Calculated properties

amorphous phase of In-Ga-Zn-O with 1:3:2 cation stoichiometry, O atom (bonded to 1 In, 1 Ga and 1 Zn; 3.63 Å from the defect) at an O vacancy holding one H (charge +1; as H on metal; the missing O was bonded to 3 Ga and 1 Zn; nearest metals Ga at 1.8 Å, Ga at 2.2 Å, Ga at 2.3 Å, Zn at 2.3 Å and Ga at 2.9 Å) by r²SCAN (remark: such values missed their lab check; a learned potential made the glass) => ¹⁷O quadrupolar coupling constant C_Q 3.30 MHz, η (EFG) 0.44
Ti(N(CH3)2)2 adsorbed on Si-terminated C49-TiSi2(021) (axes a < c < b) by RPBE//rev-vdW-DF2 (remark: the same calculation in rev-vdW-DF2 missed its lab check) => energy of formation from Ti(s), CH4(g), NH3(g) and H2(g) 3.02 eV
clean (100) surface of TiN, MoCl5 adsorbed on a full inhibitor layer of HCOOH (bound by HCOOH → CHO2* + ½ H2; 5.6 per nm²), 1.78 nm² cell by optB88-vdW//r2SCAN+rVV10 (remark: not checked against measurements; the adsorbed precursor is ionized, so this holds only at about one per cell) => non-dissociative adsorption energy (negative if bound) -1.35 eV
SiBrI2(ads) → SiBrI(ads) + I(ads) on Si-terminated tetragonal WSi2(112) by harmonic transition-state theory on rev-vdW-DF2 (remark: this method missed its lab check on barriers) => base-10 logarithm of the forward reaction rate constant in s⁻¹ at 200 °C 12.0, base-10 logarithm of the forward reaction rate constant in s⁻¹ at 300 °C 12.1, base-10 logarithm of the forward reaction rate constant in s⁻¹ at 400 °C 12.1, 300 °C reverse rate constant per site at unit coverages, log10(k/s⁻¹) 7.7
slab model of the orthorhombic Pca21 HfO2 (111) surface (free-standing, 2 cation layers), polar axis c, with 1 × (OH⁻ added on the positive face and H⁺ added on the negative face) per 45 Å² cell by one-shot HSE06 on r2SCAN+rVV10 orbitals and geometries (remark: this method missed its lab check; sensitive to the arrangement of H; the k-mesh can miss a band edge) => depth of the bulk valence band maximum below the vacuum level of the positive polar face 8.09 eV, ionization energy from the bulk VBM at the negative polar surface 7.32 eV
reaction CH2N* → HCN* + H* on Si-terminated ZrSi2(021) (axes c < a < b) by RPBE//rev-vdW-DF2 (remark: not checked against measurements) => surface reaction energy ΔE, each adsorbate in its own cell 0.31 eV
arsenic selenide (space group C2/m, monoclinic), carbon in an interstitial position (C_{i}) by DD-RSH-CAM (remark: a lower state may be missing; this method missed its lab check) => E(2+/2-) - E_VBM 0.43 eV, E_CBM - E(2+/2-) 0.51 eV
gas-phase dissociative electron attachment e⁻ + SnCpCl3 → SnCpCl2 + Cl⁻ by PBE0-D3(BJ)//ωB97X-D3(BJ) (remark: not checked against measurements) => minimum energy thermochemically required for the reaction at 0 K 0.01 eV
gas-phase dissociative electron attachment e⁻ + Ir(acac)(CO)2 → Ir(CO)2 + acac⁻, acac: acetylacetonato by r2SCAN-D4//ωB97X-D3(BJ) (remark: not checked against measurements) => minimum energy thermochemically required for the reaction at 0 K 1.99 eV
[Cu(C2F3O2)(H2O)3](aq), distorted tetrahedral, singlet, ligand bound by 1 carboxyl O; ligand, in any protonation state: trifluoroacetate by B3LYP-D4/C-PCM with no outer waters => O–H bond length for the most positively charged H 0.971 Å, zero-point energy 259.4 kJ mol⁻¹, coordination number of copper 4
initially clean Ge(100)-p(2×2) with buckled dimers after adsorption of 6.3 HBr molecules per nm², reaction HBr(g) → HBr(surface, split or whole), 1.28 nm² cell by rev-vdW-DF2//r2SCAN+rVV10 (remark: r2SCAN+rVV10 missed its lab check on metals; a rebuilt layer, which a real surface needn't reach) => mean differential reaction energy over the range from zero to this coverage -1.15 eV, incremental reaction energy, averaged from 4.7 per nm² up to this coverage -0.48 eV
tungsten (space group Im-3m, cubic), S bound to a monovacancy, S next to 9 W, including the vacancy's formation, S taken from H2S with release of H2 by PBEsol on rescaled r2SCAN geometries (remark: not checked against measurements) => solution energy without ZPE correction 2.20 eV, E_sol incl. r2SCAN ZPE 2.10 eV
gas-phase ion-pair formation e⁻ + Cu(acac)(N2) → Cu(acac)⁻ + N2⁺ + e⁻, acac: acetylacetonato by ωB97M-V//ωB97X-D3(BJ) (remark: not checked against measurements) => minimum energy thermochemically required for the reaction at 0 K 16.30 eV
tantalum metal (space group Im-3m, cubic), r2SCAN structure by LAK => Fermi velocity averaged over the Fermi surface 6.84 ×10⁵ m/s
boron nitride (space group F-43m, cubic), vanadium incorporated on the boron sublattice, in its lowest form at each charge by HSE06 (remark: not checked against measurements) => E(0/-) - E_VBM 5.51 eV, dε(0/-1)/dP, referenced to the VBM 8 meV/GPa, pressure coefficient of the (0/-1) transition level relative to the conduction band, as depth below the CBM -5 meV/GPa
osmium (space group P63/mmc, hexagonal), interstitial hydrogen (H_{i}) diffusion, no tunneling, in the slowest direction, within the (001) plane by r2SCAN+rVV10 + harmonic transition-state theory on rescaled r2SCAN geometries and vibrations (remark: the same calculation in r2SCAN missed its lab check on activation energies) => log10 diffusivity (m²/s, T = 100 °C) -17.3, log10 diffusivity (m²/s, T = 400 °C) -12.3, log10 diffusivity (m²/s, T = 800 °C) -10.0, effective activation energy of diffusivity, −kB d(ln D)/d(1/T), at 400 °C 0.83 eV, log10 of the diffusion pre-exponential factor D0 (m²/s) at 400 °C -6.1
CoLaSi3 (space group I4mm, tetragonal), r2SCAN structure by LAK => Fermi velocity averaged over the Fermi surface 5.55 ×10⁵ m/s
Ca–Hf pair (neutral atoms, isolated), lowest electronic state found, relative to the separate atoms by scalar-relativistic CCSD(T) (remark: not checked against measurements; lacks spin-orbit coupling, which matters here) => potential energy of interaction with the atoms 1.6 Å apart 13.75 eV, potential energy of interaction with the atoms 1.8 Å apart 6.845 eV, potential energy of interaction with the atoms 2 Å apart 3.664 eV, potential energy of interaction with the atoms 2.2 Å apart 2.279 eV, potential energy of interaction with the atoms 2.4 Å apart 1.122 eV, potential energy of interaction with the atoms 2.6 Å apart 0.489 eV
gas-phase dissociative ionization e⁻ + InH3(OMe2) → InH3 + Me2O⁺ + 2 e⁻ by r2SCAN-D4//ωB97X-D3(BJ) (remark: not checked against measurements) => minimum energy thermochemically required for the reaction at 0 K 10.06 eV
wurtzite gallium(III) nitride (space group P63mc, hexagonal), hydrogen–arsenic complex (H_{i}–As_{N}), net spin 1 μB at charge 0 and 0 μB at charge -1, in a metastable form at charge 0 by r²SCAN (remark: one charge is never the lowest (negative U); such values missed their lab check) => Franck–Condon energy EFC in final charge state 0, from the ground-state geometry of initial charge state -1 0.42 eV, Huang–Rhys factor for lattice relaxation after the charge-state change -1 → 0, evaluated in charge state 0 10, effective phonon energy at charge 0, 0/-1 configuration coordinate 32 meV, Franck–Condon energy EFC in final charge state -1, from the ground-state geometry of initial charge state 0 0.62 eV, Huang–Rhys factor for lattice relaxation after the charge-state change 0 → -1, evaluated in charge state -1 13, effective phonon energy at charge -1, 0/-1 configuration coordinate 42 meV
gas-phase electron-impact dissociative ionization WO2S + e⁻ → S⁺ + WO2 + 2e⁻ by B2GP-PLYP-D3(BJ)//ωB97X-D3(BJ) (remark: not checked against measurements) => minimum energy thermochemically required for the reaction at 0 K 14.91 eV
gas-phase reaction Ru(thd)2(CO)2 + NH3 → Ru(NH2)(thd)(CO)2 + Hthd, thd: 2,2,6,6-tetramethyl-3,5-heptanedionato by r2SCAN-D4//PBE0-D3(BJ) (remark: not checked against measurements) => reaction enthalpy change, ΔH_rxn (298 K) 140.3 kJ mol⁻¹
HF adsorbed on bare hexagonal La2O3(0001), coverage 0.83 per nm², reacted: split into F (on La) and H (on O), 1 F-H bond opened by rev-vdW-DF2//r2SCAN+rVV10 (remark: not checked against measurements) => E_ads for reactive adsorption from the gas phase (negative if exothermic) -1.40 eV
aqueous species Mn(C3H4N2)(OH)(H2O)4⁺, octahedral, sextet, ligand bound by 1 ring N, protonated at ring N; ligand, in any protonation state: imidazole by B3LYP-D4/C-PCM with 12 explicit outer waters => average Mn–N(ring) bond length 2.213 Å, d_avg(Mn–OH) 2.123 Å, mean Mn–O(H2O) bond length 2.281 Å, number of H-bonds donated to outer-shell waters 8, number of HOH···solute hydrogen bonds from the outer waters 5